DFT results

formula, case, functional, remark, energy of the activated complex relative to the reactant in the gas phase [eV]
RhCl(CO)2* → Rh(CO)2* + Cl* on Rh(211) precovered with 10.3 B/nm², slab cell with a surface area of 1.07 nm², r2SCAN+rVV10//rev-vdW-DF2, the same calculation in rev-vdW-DF2 missed its lab check on clean surfaces' barriers; the slab's lower magnetic state isn't used, -4.22
CH3CH2I* → CH3CHI* + H* on Ru(0001) precovered with 2.0 CH2CHCHCH2/nm², slab cell with a surface area of 1.02 nm², r2SCAN+rVV10//rev-vdW-DF2, "the same calculation in rev-vdW-DF2 missed its lab check on clean surfaces' barriers; any barrier to entering the layer is left out; only an estimate, as no saddle converged; further bonds break past the saddle; the top lies below the separated reactants or products", -0.79